Calculated properties

Q: What does DFT (r2SCAN) give for NbAl3 (I4/mmm) (D022 structure, in uniaxial strain normal to (001), lateral lattice held)?
A: The Nb-Al bond length (most elongated bond of this type) under a tensile strain of 15% is 3.122 Å.

Q: What does PBE0-D3(BJ) on r2SCAN+rVV10 geometries give for the reaction W-O + HF → W-F + H-O of one molecule with one W-O bond in WO<sub>3</sub> in the amorphous state (at one 1.71 Å bond picked for a low transition state, with the attacked W bonded to 5 O, and the leaving O to 1 W) (remark: a learned potential made the glass; its cells are open ones, with large voids; the attacked bond doesn't fully break; a higher saddle may lie on the way)?
A: The calculated transition-state band gap at Γ is 4.39 eV.

Q: What does LAK ΔSCF on r2SCAN geometries give for a Ga atom (neighbours O at 1.85, 1.88, 1.96, 2.01 and 2.17 Å; nearest metal Ga at 3.03 Å; 1.77 Å from the defect) at an O vacancy (charge +2; the missing O was bonded to 3 Ga; nearest metals Ga at 1.8 Å, Ga at 2.5 Å, Ga at 2.5 Å, Ga at 2.5 Å and Ga at 3.1 Å) in Ga<sub>2</sub>O<sub>3</sub> in the amorphous state (remark: not checked against measurements; a learned potential made the glass; includes a lasting rearrangement of the glass; without the cell's charged background, about 0.2 eV higher per unit of positive charge)?
A: The Ga 2p core-level shift (CLS) from the mean Ga binding energy in the pristine film is 0.76 eV.

Task: estimate the rev-vdW-DF2//r2SCAN+rVV10 result for the removal of one surface atom as MoBr4(g) on initially clean Mo(100) after adsorption of 7.6 Br atoms per nm² (0.79 nm² cell) (remark: not checked against measurements; an upper bound; r2SCAN+rVV10's magnetism here may be an artefact).
Answer: lowest-energy removal cost among the sites examined, any ligands taken off the surface 8.26 eV

Task: estimate the LAK on r2SCAN geometries result for an O atom (of a hydroxyl; neighbours Zn at 1.99 Å (which has 4 O), In at 2.27 Å (6 O), In at 2.36 Å (6 O); H at 0.967 Å; 0.97 Å from the defect) at interstitial H (charge +1; as a hydroxyl; nearest metals Zn at 2.4 Å, In at 2.6 Å, In at 2.7 Å, Zn at 2.9 Å and Zn at 3.0 Å) in amorphous In-Ga-Zn oxide (In:Ga:Zn = 1:1:2) (remark: such values missed their lab check; a learned potential made the glass).
Answer: C_Q (e²qQ/h) of ¹⁷O -7.14 MHz and electric-field-gradient (EFG) asymmetry η 0.20

Q: What does hybrid DFT (HSE06) give for a calcium dopant on a hafnium site neighboring a lithium interstitial defect (Ca<sub>Hf</sub>–Li<sub>i</sub>) in baddeleyite-type HfO<sub>2</sub> (charge 0, spin 1/2, about C1 symmetry, nucleus: Hf with 7 O at 2.05 to 2.20 Å, 3.52 Å from the atom with the most spin) (remark: this charge is never the stable one; the isotropic part lacks core polarization)?
A: The ¹⁷⁷Hf isotropic hyperfine parameter a<sub>iso</sub> is -8.95 MHz and the ¹⁷⁷Hf anisotropic hyperfine parameter b (A∥ = a + 2b) is 0.43 MHz.

Task: estimate the rev-vdW-DF2 result for dissociation of adsorbed NiI<sub>2</sub> into NiI* and I* on Al-terminated Ni<sub>2</sub>Al<sub>3</sub>(10-11) (remark: this method missed its lab check).
Answer: activation energy from the adsorbed reactant 0.08 eV

Q: What does LAK on r2SCAN geometries give for an O atom (bonded to 4 In; 3.08 Å from the defect) at interstitial H (charge +1; as a hydroxyl; nearest metals In at 2.5 Å, In at 2.6 Å, In at 2.7 Å, In at 2.8 Å and In at 2.9 Å) in In<sub>2</sub>O<sub>3</sub> in the amorphous state (remark: such values missed their lab check; a learned potential made the glass)?
A: The C_Q (e²qQ/h) of ¹⁷O is 1.37 MHz.